Calculated properties

Crystal & System & Method & Lattice thermal conductivity along [001] at 300 K obtained by solving the BTE with r2SCAN force constants [W/m·K] & experiment \\
\hline
zinc telluride & temperature: 300 & r²SCAN & 19.07 & thermal conductivity 0.18 W/(cm K) (300 K, lattice part) \\